indium gallium fluoride In3GaF6 (space group Fm-3m) / DFT-r2SCAN / energy separation ΔE to the next valence band: 1.59 eV
lanthanum rhodium antimonide LaRh2Sb2 (space group P4/nmm) / DFT-r2SCAN / calculated band gap including spin-orbit coupling: 0.00 eV
RbMnTiS3 (space group P-1) / r2SCAN shifted to the HSE06 gap / refractive index n at 6° from [010] (λ = 589 nm): 2.28 / n(589 nm) at 11° from the a axis: 2.55 / 589 nm index of refraction with vibration direction nearly normal to (001): 3.44
barium palladium antimonide BaPd2Sb2 (space group I4/mmm) / r2SCAN+rVV10 / minimum palladium–antimony bond distance d_min: 2.70 Å / minimum barium–antimony bond distance d_min: 3.53 Å
V3Mo5 (space group P4/mmm) / DFT-r2SCAN / volume per atom: 14.6 Å³/atom
lithium manganese oxide Li6Mn5O10 (space group Cm) / r2SCAN+U / density-of-states mass of conduction electrons: 5.7 mₑ / 300 K effective density of conduction-band states NC: 3.4e+20 cm⁻³ / ΔE to next CB (same spin): 0.02 eV / effective mass of holes: 17 mₑ / mdh*: 13 mₑ / hole effective density of states (Nv) at 300 K: 1.1e+21 cm⁻³
LiYOSe (space group P4/nmm) / DFT-r2SCAN / energy separation ΔE to the next valence band: 0.00 eV
HfVNi2Cu2Al2 (space group P-4m2) / DFT-r2SCAN / per-atom electron population of the occupied Cu(3d) states: 9.7 / Cu 3d-band center vs. EF (occupied states): -3.96 eV / per-atom electron population of the occupied Al(3p) states: 2.7 / Al 3p-band center vs. EF (occupied states): -3.70 eV
ZrNi9Zn2 (space group R-3m) / DFT-r2SCAN / volume per atom: 12.1 Å³/atom
intermetallic ScCoIr2Ga4 (space group R-3m) / DFT-r2SCAN / magnetic moment: 0.00 μ_B/atom
Hf3Ir3GaGe2 (space group P-62m) / DFT-r2SCAN / average Bader volume per Hf atom: 13.3 Å3 / average Bader volume per Ir atom: 20.8 Å3 / average Bader volume per Ga atom: 11.9 Å3 / average Bader volume per Ge atom: 16.5 Å3
barium platinum nitride Ba8PtN2 (space group C2/m) / r2SCAN+rVV10 / stiffness matrix element C44: 4.7 GPa / stiffness matrix element C55: 4.3 GPa / stiffness matrix element C66: 4.3 GPa / stiffness matrix element C15: 0.7 GPa / stiffness matrix element C25: 1.9 GPa / stiffness matrix element C35: 1.2 GPa